Simulation summary

HfO₂ (Pca2₁, No. 29), strontium replacing hafnium (SrHf) / hybrid DFT (HSE06) / zero phonon line (electron capture at charge -1) 5.02 eV / relaxation energy (electron capture at charge -1) 1.55 eV / mean phonon energy (electron capture at charge -1) 68 meV / lower bound on the Huang Rhys factor (electron capture at charge -1) 23.0 / classical barrier to nonradiative capture (electron capture at charge -1) 1.93 eV / emission peak if radiative (electron capture at charge -1) 3.46 eV